Calculated properties

When NiNaCl3 (R-3) is calculated with GGA-PBEsol, the stiffness matrix element C44 is 15.99 GPa, the largest atomic spin magnetic moment is 1.463 μB, the Poisson's ratio (Hill) is 0.300, the longitudinal acoustic velocity (polycrystalline average) is 4.384 km s⁻¹, the vt (polycrystal) is 2.345 km s⁻¹ and the elastic Debye temperature θD is 284.8 K.
When TlGeI3 (R-3) is calculated with HSE, the stiffness matrix element C44 is 3.28 GPa.
We ran PET-MAD-S 1.6 (machine-learned potential) on In2GaNaBr6 (R-3) and found that its stiffness matrix element C44 is 6.97 GPa, its Poisson's ratio (Hill) is 0.344, its longitudinal acoustic velocity (polycrystalline average) is 2.313 km s⁻¹, its vt (polycrystal) is 1.127 km s⁻¹ and its elastic Debye temperature θD is 120.2 K.
When SnMgPb2Te4 (P4mm) is calculated with GGA-PBEsol, the stiffness matrix element C44 is 14.82 GPa, the Poisson's ratio (Hill) is 0.256, the longitudinal acoustic velocity (polycrystalline average) is 3.379 km s⁻¹, the vt (polycrystal) is 1.937 km s⁻¹ and the elastic Debye temperature θD is 203.5 K.
We ran PET-OMat-S (machine-learned potential) on Hg2ZnSeTe2 (P3m1) and found that its stiffness matrix element C44 is 13.22 GPa, its Poisson's ratio (Hill) is 0.331, its longitudinal acoustic velocity (polycrystalline average) is 2.905 km s⁻¹, its vt (polycrystal) is 1.459 km s⁻¹ and its elastic Debye temperature θD is 152.8 K.
We ran PET-OMat-S+D3(BJ) (machine-learned potential) on AlPSnS (P3m1) and found that its stiffness matrix element C44 is 15.43 GPa and its Poisson's ratio (Hill) is 0.214.
We ran GGA-PBEsol on CdHg4S2Se3 (R3m) and found that its stiffness matrix element C44 is 12.83 GPa, its Poisson's ratio (Hill) is 0.376, its longitudinal acoustic velocity (polycrystalline average) is 3.169 km s⁻¹, its vt (polycrystal) is 1.414 km s⁻¹ and its elastic Debye temperature θD is 157.8 K.
When Al3B2P4Sb (R3m) is calculated with MACE-MPA-0 (machine-learned potential), the stiffness matrix element C44 is 24.33 GPa, the Poisson's ratio (Hill) is 0.370, the calculated Vickers hardness (empirical relation) is 3.504 GPa, the longitudinal acoustic velocity (polycrystalline average) is 5.927 km s⁻¹, the vt (polycrystal) is 2.696 km s⁻¹ and the elastic Debye temperature θD is 344.5 K.